Calculated properties

Task: estimate the GGA-PBEsol result for Ni6PdCo5 (space group Cmmm).
Answer: lowest zone-center optical phonon frequency (negative if imaginary) 140.4 cm^-1

Task: estimate the EAM (force field) result for Cu2Ti (space group P63/mmc).
Answer: lowest zone-center optical phonon frequency (negative if imaginary) 63.11 cm^-1

Task: estimate the PET-OMat-S (machine-learned potential) result for Ni3Sb (space group I4/mmm).
Answer: lowest zone-center optical phonon frequency (negative if imaginary) 99.08 cm^-1

Q: What does PET-OMat-S (machine-learned potential) give for Ga2IrRuSr (space group I-4m2)?
A: The lowest zone-center optical phonon frequency (negative if imaginary) is 39.74 cm^-1.

Task: estimate the SevenNet-0 (machine-learned potential) result for RhMgRbCl6 (space group P312).
Answer: lowest zone-center optical phonon frequency (negative if imaginary) 52.69 cm^-1

Task: estimate the GGA-PBEsol result for Ni4Pd3Co2 (space group C2/m).
Answer: lowest zone-center optical phonon frequency (negative if imaginary) 134.5 cm^-1

Task: estimate the SevenNet-0 (machine-learned potential) result for RhZr4Ge (space group I422).
Answer: lowest zone-center optical phonon frequency (negative if imaginary) 56.82 cm^-1

Q: What does GGA-PBEsol give for InCuAg4 (space group P3m1)?
A: The lowest zone-center optical phonon frequency (negative if imaginary) is 42.40 cm^-1.

Q: What does MACE-MPA-0 (machine-learned potential) give for Sn2NiPd (space group P-3m1)?
A: The lowest zone-center optical phonon frequency (negative if imaginary) is 119.3 cm^-1.

Q: What does GGA-PBEsol give for SnCdTlKTe4 (space group I222)?
A: The lowest zone-center optical phonon frequency (negative if imaginary) is 24.12 cm^-1.

Task: estimate the GGA-PBEsol result for ZrWMoN2 (space group Cc).
Answer: lowest zone-center optical phonon frequency (negative if imaginary) 132.2 cm^-1

Task: estimate the GGA-PBEsol result for Ag4Pd5Mg (space group P4/mmm).
Answer: lowest zone-center optical phonon frequency (negative if imaginary) 58.03 cm^-1

Task: estimate the GGA-PBEsol result for ZrIn2F6 (space group C2/m) (remark: doubtful: it relaxed to a cell whose proportions differ from the given one's by over 8%).
Answer: lowest zone-center optical phonon frequency (negative if imaginary) 34.07 cm^-1

Task: estimate the EAM (force field) result for Mo2WTa (space group Imm2).
Answer: lowest zone-center optical phonon frequency (negative if imaginary) 124.9 cm^-1

Task: estimate the GGA-PBEsol result for Ag5Pt4 (space group I4/mmm).
Answer: lowest zone-center optical phonon frequency (negative if imaginary) 94.49 cm^-1

Task: estimate the GGA-PBEsol result for Pd4Cu5 (space group I4/mmm).
Answer: lowest zone-center optical phonon frequency (negative if imaginary) 99.88 cm^-1